With r2SCAN meta-GGA, we obtain for YMg2P2 (P-3m1) an interband part of Im ε(ω) at a photon energy of 0.5 eV of 0.09, an interband part of Im ε(ω) at a photon energy of 0.75 eV of 0.94, an interband part of Im ε(ω) at a photon energy of 1 eV of 2.5, an interband part of Im ε(ω) at a photon energy of 1.25 eV of 7.0, an interband part of Im ε(ω) at a photon energy of 1.5 eV of 5.6 and an interband part of Im ε(ω) at a photon energy of 2 eV of 2.4.

Calculations on YAu₂Si₂ (I4/mmm, #139) with r2SCAN meta-GGA yield an interband part of Im ε(ω) at a photon energy of 3 eV of 18 and an interband part of Im ε(ω) at a photon energy of 5 eV of 7.1.

With r2SCAN meta-GGA, we obtain for LaRhPdGe₂ (P4/nmm, #129) an interband part of Im ε(ω) at a photon energy of 3 eV of 8.8 and an interband part of Im ε(ω) at a photon energy of 5 eV of 7.7.

Calculations on Cu₃Sn₄O₁₂ (Im3̄, #204) with r2SCAN meta-GGA yield an interband part of Im ε(ω) at a photon energy of 0.5 eV of 0.00, an interband part of Im ε(ω) at a photon energy of 0.75 eV of 0.00, an interband part of Im ε(ω) at a photon energy of 1 eV of 0.00, an interband part of Im ε(ω) at a photon energy of 1.25 eV of 0.20, an interband part of Im ε(ω) at a photon energy of 1.5 eV of 2.3 and an interband part of Im ε(ω) at a photon energy of 2 eV of 5.1.

Calculations on NiSc₂N₂ (I4/mmm, #139) with r2SCAN meta-GGA yield an interband part of Im ε(ω) at a photon energy of 0.5 eV of 38, an interband part of Im ε(ω) at a photon energy of 0.75 eV of 43, an interband part of Im ε(ω) at a photon energy of 1 eV of 25, an interband part of Im ε(ω) at a photon energy of 1.25 eV of 11, an interband part of Im ε(ω) at a photon energy of 1.5 eV of 8.1 and an interband part of Im ε(ω) at a photon energy of 2 eV of 6.0.

Calculations on La2Ni2Zn3Al (Cm) with r2SCAN meta-GGA yield an interband part of Im ε(ω) at a photon energy of 3 eV of 14 and an interband part of Im ε(ω) at a photon energy of 5 eV of 6.3.

With r2SCAN meta-GGA, we obtain for LaPdAuSn2 (P21/m) an interband part of Im ε(ω) at a photon energy of 0.5 eV of 73, an interband part of Im ε(ω) at a photon energy of 0.75 eV of 37, an interband part of Im ε(ω) at a photon energy of 1 eV of 22, an interband part of Im ε(ω) at a photon energy of 1.25 eV of 19, an interband part of Im ε(ω) at a photon energy of 1.5 eV of 24 and an interband part of Im ε(ω) at a photon energy of 2 eV of 18.

With r2SCAN+rVV10, we obtain for Rb₅CeO₄ (Cmmm, #65) an interband part of Im ε(ω) at a photon energy of 0.5 eV of 0.00, an interband part of Im ε(ω) at a photon energy of 0.75 eV of 5.7, an interband part of Im ε(ω) at a photon energy of 1 eV of 6.6, an interband part of Im ε(ω) at a photon energy of 1.25 eV of 2.0, an interband part of Im ε(ω) at a photon energy of 1.5 eV of 0.84 and an interband part of Im ε(ω) at a photon energy of 2 eV of 0.24.